Calculated properties

| crystal | space group | case | theory | remark | formation energy [eV/atom] |
|---|---|---|---|---|---|
| Ni2Pt2Al3Si5 | Fmm2 | - | LDA | doubtful: it includes the strain energy of another functional's geometry | -0.63 |
| LaPdGa2Si | Imm2, no. 44 | - | PBEsol | - | -0.78 |
| Pt7Ag5 | C2/m | - | r²SCAN+SOC | doubtful: it includes the strain energy of another functional's geometry | -0.03 |
| Ti2GaSi3 | Amm2, no. 38 | - | rMS-RPBEl | doubtful: it includes the strain energy of another functional's geometry | -0.51 |
| LaCo2GeN | Cmcm, no. 63 | - | PBEsol | - | -0.73 |
| Sc7Hf2 | P-31m, no. 162 | - | WC | doubtful: it includes the strain energy of another functional's geometry | 0.07 |
| Ca2ZrSnP4 | P2/m, no. 10 | - | MACE-MPA-0 (machine-learned potential) | - | -0.83 |
| CaNiGa2 | Cmcm, no. 63 | - | MACE-MPA-0 (machine-learned potential) | - | -0.51 |
| TiS3 | Cmcm | sheet, 1 layer | MACE-MPA-0+D3(BJ) (machine-learned potential) | - | -1.07 |
| Ta3V3CrGa | R3, no. 146 | - | PBEsol | - | -0.06 |
| Hf5ZrO2 | C2, no. 5 | - | BLYP | doubtful: it includes the strain energy of another functional's geometry | -1.35 |
| AgSbHF5 | I4mm, no. 107 | - | HSE06 | doubtful: it includes the strain energy of another functional's geometry | -1.74 |
| Ga6Te3SeS2 | Cm, no. 8 | sheet, 1L nanosheet | rVV10 | - | -0.40 |
| Sc2Se | Pnma, no. 62 | - | r2SCAN | - | -1.16 |
| Sn2Ge4TeS5 | Pm, no. 6 | - | r2SCAN | doubtful: it includes the strain energy of another functional's geometry | -0.23 |
| MgHgCu8P4 | C2/m | - | PBEsol | - | -0.07 |
| SrMg2PtIn | I4mm, no. 107 | - | HSE06 | doubtful: it includes the strain energy of another functional's geometry | -0.57 |
| Cu6Ag4ZnCd | Amm2 | - | MACE-MPA-0 (machine-learned potential) | - | 0.07 |
| Hf2SSe3 | P21/m, no. 11 | - | HSE06+D3(BJ) | doubtful: it includes the strain energy of another functional's geometry | -1.61 |
| MnNi4Ge | C2/m, no. 12 | - | PBEsol | - | -0.20 |
| IrIBr2 | C2, no. 5 | - | rVV10 | - | -0.54 |
| SnPbHgO2Cl2 | Cm, no. 8 | - | revTPSS | doubtful: it includes the strain energy of another functional's geometry | -1.01 |
| Ta3C2 | R-3c, no. 167 | - | PBEsol | - | -0.64 |
| K2RbAg3O6 | P2/m | - | r2SCAN | - | -0.81 |
| Zr10Ga6N | P-31m, no. 162 | - | HSE06 | doubtful: it includes the strain energy of another functional's geometry | -0.79 |
| CdSn2I6 | C2/m, no. 12 | sheet, 1L nanosheet | rVV10 | - | -0.80 |
| K2LiAgTiS4 | P1 | - | mBEEF | doubtful: it includes the strain energy of another functional's geometry | -1.23 |
| LuLi4Ag | P6/mmm, no. 191 | - | r²SCAN+D3(BJ)+SOC | doubtful: it includes the strain energy of another functional's geometry | 0.02 |
| LaBiAl2O6 | Imm2, no. 44 | - | PBEsol | - | -2.78 |
| AgZnGaS3 | Cm, no. 8 | - | LDA | doubtful: it includes the strain energy of another functional's geometry | -0.69 |
| RhAg8 | I4/mmm, no. 139 | - | PET-OMAD-S (machine-learned potential) | - | 0.09 |
| CuFeCoGe2 | Pmma | - | r2SCAN | - | 0.04 |